DFT results

DFT (r2SCAN) run on Ga₄N₃As in P3m1, ε_biax = +3% in the (101̄0) plane finished: volume = 14 Å³/atom
SOGGA run on InScO₃ (indium scandium oxide) in R3c finished: electron effective mass = 0.38 m_e